First-principles data

Formula & Space group & Case & Functional & Change in volume [%] \\
\hline
Cd5MgS2Te4 & No. 156 & under 6 GPa pressure & DFT-HSE06 & -10.33 \\
ordered Ga0.5Al0.5N & No. 123 & under 6 GPa pressure & DFT-r2SCAN & -2.140 \\
Mg2SeTe & R-3m & at 1 GPa & DFT-r2SCAN & -1.661 \\
B7N4P3 & No. 119 & under 1.5 GPa pressure & DFT-r2SCAN & -0.578 \\
InGa2Al3Sb6 (indium gallium aluminum antimonide) & No. 156 & under 1 GPa pressure & DFT-HSE06 & -1.799 \\
Rh2PdZn3 intermetallic & No. 123 & under 12 GPa pressure & DFT-r2SCAN & -5.551 \\
Ir4Cu3 intermetallic & No. 146 & under 20 GPa pressure & DFT-r2SCAN & -6.130 \\
Mn2N & P63/mmc & at 6 GPa & DFT-r2SCAN & -1.668 \\
ordered In0.25Al0.75Se & No. 186 & under 3 GPa pressure & r2SCAN+D3(BJ) & -7.611 \\
InSbO3 & R3m & at 3 GPa & DFT-r2SCAN & -3.548 \\
1T-niobium(IV) telluride & - & under 2 GPa pressure & r2SCAN+D3(BJ) & -5.001 \\
AlBN2 & No. 115 & under 10 GPa pressure & DFT-r2SCAN & -3.349 \\